Simulation summary

When SrBeSi2N4 (space group P-62c) is calculated with DFT (r2SCAN), the density is 3.60 g/cm³, the energy above competing phases is -51 meV/atom and the cohesive energy is 5.70 eV/atom.
When CoTi$_{2}$ (space group I4/mcm, no. 140) is calculated with DFT-PBEsol, the density is 5.97 g/cm³, the energy above competing phases is 24 meV/atom and the states at Fermi level is 1.38 per eV per atom.
When AlO$_{6}$PtSb (space group P4$_{2}$nm, no. 102) is calculated with DFT (r2SCAN), the density is 7.77 g/cm³, the energy above competing phases is -13 meV/atom and the cohesive energy is 4.97 eV/atom.
When N$_{3}$NaSi$_{2}$ (space group P6$_{1}$, no. 169) is calculated with DFT (r2SCAN), the density is 3.24 g/cm³, the energy above competing phases is 128 meV/atom and the cohesive energy is 5.22 eV/atom.
We ran DFT (r2SCAN) on W2Mn3Ge (space group P63/mmc) and found that its density is 12.60 g/cm³, its cohesive energy is 4.89 eV/atom and its states at Fermi level is 0.744 per eV per atom.
We ran DFT (r2SCAN) on As$_{2}$Mg$_{4}$O$_{9}$ (space group P$\bar{3}$c1, no. 165) and found that its density is 4.43 g/cm³, its energy above competing phases is 70 meV/atom and its cohesive energy is 4.81 eV/atom.
When LaORuSi (space group P4/nmm, no. 129) is calculated with DFT-PBEsol, the density is 6.69 g/cm³, the energy above competing phases is 110 meV/atom and the states at Fermi level is 0.36 per eV per atom.
When D019 yttrium trialuminide is calculated with DFT (r2SCAN), the density is 3.59 g/cm³, the energy above competing phases is -27 meV/atom, the cohesive energy is 4.19 eV/atom and the states at Fermi level is 0.34 per eV per atom. When YAl3 (phase not stated) is measured, the density is 3.613 g/cm³ (X-ray density).
When AlC$_{5}$Hf$_{4}$Ta$_{2}$ (space group P$\bar{3}$m1, no. 164) is calculated with DFT (r2SCAN), the density is 12.08 g/cm³, the energy above competing phases is 46 meV/atom, the cohesive energy is 7.80 eV/atom and the states at Fermi level is 0.24 per eV per atom.
We ran DFT (r2SCAN) on CoReV$_{2}$ (space group Fm$\bar{3}$m, no. 225) and found that its density is 11.10 g/cm³, its energy above competing phases is 49 meV/atom, its cohesive energy is 5.66 eV/atom and its states at Fermi level is 0.40 per eV per atom.
When FeHfSb (space group F$\bar{4}$3m, no. 216) is calculated with DFT (r2SCAN), the density is 10.30 g/cm³, the energy above competing phases is 82 meV/atom, the cohesive energy is 4.86 eV/atom and the states at Fermi level is 0.39 per eV per atom.
When Al$_{2}$Mg$_{3}$SnTe$_{8}$ (space group P$\bar{4}$, no. 81) is calculated with r²SCAN+rVV10, the density is 4.52 g/cm³, the energy above competing phases is 44 meV/atom and the cohesive energy is 3.24 eV/atom.
We ran DFT (r2SCAN) on niobium monophosphide (space group P$\bar{6}$m2, no. 187) and found that its density is 6.42 g/cm³, its energy above competing phases is 11 meV/atom, its cohesive energy is 6.01 eV/atom and its states at Fermi level is 0.19 per eV per atom. Experiment gives NbP (tetragonal, I41md) a density of 6.5 g/cm³ (298 K).
When GaNTi$_{2}$ MAX phase is calculated with DFT (r2SCAN), the density is 5.78 g/cm³, the energy above competing phases is -41 meV/atom, the cohesive energy is 5.57 eV/atom and the states at Fermi level is 0.41 per eV per atom. When GaNTi2 (P63/mmc) is measured, the density is 5.75 g/cm³ (theoretical density from lattice parameters).
When N$_{2}$SrTh (space group R$\bar{3}$m, no. 166) is calculated with DFT (r2SCAN), the density is 7.89 g/cm³, the energy above competing phases is -179 meV/atom and the cohesive energy is 5.86 eV/atom.
When erbium monosilicide (space group Cmcm, no. 63) is calculated with DFT (r2SCAN), the density is 7.79 g/cm³, the energy above competing phases is -69 meV/atom and the states at Fermi level is 0.45 per eV per atom. In the lab, it shows a density of 7.852 g/cm³ (TlI type, X-ray).
When HfMg$_{2}$N$_{2}$ (space group P$\bar{3}$m1, no. 164) is calculated with vdW-DF-cx, the density is 6.32 g/cm³, the energy above competing phases is 91 meV/atom and the states at Fermi level is 0.21 per eV per atom.
When Hf$_{6}$O$_{16}$ThZr (space group P$\bar{4}$2m, no. 111) is calculated with DFT (r2SCAN), the density is 7.76 g/cm³, the energy above competing phases is 90 meV/atom and the cohesive energy is 7.72 eV/atom.
We ran r²SCAN+rVV10 on ordered Hg$_{0.875}$Cd$_{0.125}$In$_{0.125}$Ga$_{1.875}$O$_{4}$ (space group R3m, no. 160) and found that its density is 8.07 g/cm³, its energy above competing phases is 36 meV/atom and its cohesive energy is 4.25 eV/atom.
We ran DFT (r2SCAN) on Th4Cr2Co2Si6CSe2 (space group I4/mmm) and found that its density is 8.02 g/cm³, its energy above competing phases is 35 meV/atom, its cohesive energy is 5.62 eV/atom and its states at Fermi level is 0.34 per eV per atom.
We ran DFT (r2SCAN) on Cd$_{2}$In$_{3}$O$_{12}$Sn$_{3}$ (space group I2$_{1}$2$_{1}$2$_{1}$, no. 24) and found that its density is 6.99 g/cm³, its energy above competing phases is 48 meV/atom, its cohesive energy is 4.34 eV/atom and its states at Fermi level is 0.06 per eV per atom.
We ran DFT (r2SCAN) on COTa$_{4}$ (space group P$\bar{3}$m1, no. 164) and found that its density is 15.21 g/cm³, its cohesive energy is 7.90 eV/atom and its states at Fermi level is 0.363 per eV per atom.
We ran DFT (r2SCAN) on Hf$_{3}$OTa (space group Pm$\bar{3}$m, no. 221) and found that its density is 13.93 g/cm³, its energy above competing phases is 94 meV/atom, its cohesive energy is 7.06 eV/atom and its states at Fermi level is 0.43 per eV per atom.
We ran DFT (r2SCAN) on Nb6AuIn (space group Pm-3) and found that its density is 9.93 g/cm³, its energy above competing phases is 34 meV/atom, its cohesive energy is 5.63 eV/atom and its states at Fermi level is 1.50 per eV per atom.